DFT results

| crystal | symmetry | case | method | remark | result |
|---|---|---|---|---|---|
| orthorhombic N4Sr3W | Pmn21 | antisite W on the Sr sublattice, Wyckoff position 4b at (0.24, 0.33, 0.5) | HSE | further charges may be stable | E(4+/3+) - E_VBM 1.16 eV; E_CBM - E(4+/3+) 1.97 eV; E(3+/2+) - E_VBM 1.28 eV; E_CBM - E(3+/2+) 1.85 eV; E(2+/+) - E_VBM 2.22 eV; E_CBM - E(2+/+) 0.91 eV |
| Cs2MgCl4 | Pnma | (100) surface, ending in Cs over 2 Cl, Cl, Mg and Cs, from the bulk band edges | HSE | - | electron affinity χ 1.34 eV |